Calculated properties

We ran r2SCAN+rVV10//rev-vdW-DF2 on the reaction 1/2 [Cu(Me-amd)]2(g) + 7/6 [AlCl3]2(g) + 7/2 H2(g) → CuAl2(s) + 1/3 AlH2(Me-amd)(g) + 2/3 CH3CHNCH3(g) + 2/3 HCN(g) + 7 HCl(g) (Me-amd: N,N'-dimethylacetamidinate) (remark: this method missed its lab check, putting depositions too far uphill) and found that its reaction energy from total electronic energies is 9.05 eV, its reaction free energy at 200 °C with each gas at 1 bar is 6.16 eV, its reaction free energy at 300 °C with each gas at 1 bar is 5.60 eV and its reaction free energy at 400 °C with each gas at 1 bar is 5.05 eV.

When a surface W atom (bonded to O and 10 W, and to N of the adsorbate; 1.1 Å below the adsorbate-free surface's top heavy atom; one of 2 alike) beside the adsorbed product of the step N2H4 → NHNH2* + H* (N2H4 dissociates at a bond to H) on W(110), with half a layer of O in threefold hollows (2×1) (coverage 0.88 per nm²) is calculated with RPBE ΔSCF on r2SCAN+rVV10 geometries (remark: its lab check passed, but had no case like this; the product may have lower forms), the BE(W 4f7/2) relative to the Fermi edge with single-line experimental calibration is 31.52 eV and the W 4f7/2 core-level shift with respect to the substrate line is 0.13 eV.

When H3PO4-promoted hydrolytic Ge-H bond rupture in the GeH2(SiH3)-H cluster of SiGe in water (explicit solvation by 3 extra waters, 1 molar etchant, direct channel, not via an adduct) is calculated with PBE0-D3(BJ)/SMD//B3LYP-D4 (remark: this method missed its lab check; ωB97M-V's barriers for Ge and SiGe are far above those from measured etch rates), the overall free-energy barrier ΔG‡ (25 °C, largest climb from the reactants or any earlier minimum) is 148.6 kJ mol⁻¹ and the log₁₀(k_TST/s⁻¹) per bond (25 °C, [etchant] = 1 M) is -13.2.

When a palladium atom occupying a zirconium lattice site (Pd_Zr) in m-ZrO2 (net magnetization 2 μB (q = +2), 1 μB (q = +1), metastable geometry for q = +2) is calculated with DD-r2SCAN + one-dimensional multiphonon theory with HSE06 coupling (remark: the same atoms are lower as another defect; the host also self-traps holes; from an extrapolated curve; such values missed their lab check badly, and real capture can be far faster), the direct MPE hole capture cross section at 300 K (initial charge +1) is 1e-16 cm².